Calculated properties

LDA run on CV2 (P-3m1), +3.6% shear strain between [0001] and [1-100] finished: DOS within ~0.2 eV of E_F = 0.537 states/eV per atom, average Fermi velocity = 2.554 10⁵ m/s, E(ε) − E(0) = -0.956 meV per atom, stress in shear = -0.663 GPa